First-principles data

With RPBE on r2SCAN geometries, we obtain for Sn_Zr in a-Ni50Zr50 (avg. over sites) (remark: the same calculation in r2SCAN missed its lab check; a learned potential made the glass; only 2 sites gave a value; sites were chosen for an easy hop of the host's atom) an activation energy of the vacancy hop relative to Zr's own (barrier difference less binding) of 0.06 eV.